Computed values

stack of MoSe2, MoSe2 and WSe2 (bottom to top) in AbA BcB CaC stacking, bottom-up stacking notation, uppercase anions, strained into a commensurate 1×1 cell | rev-vdW-DF2 with spin-orbit coupling (remark: not checked against measurements) | E_VBM(K) − E_vac (top side) -5.083 eV | VBM weight on layer 1 from the bottom 0.00 % | VBM weight on layer 2 from the bottom 1 % | VBM weight on layer 3 from the bottom 99 % | conduction band edge at a fraction 0.56 of the path from Γ to K with respect to the vacuum level above the slab -4.251 eV | fraction of the CBM probability density in layer 1 from the bottom 46 %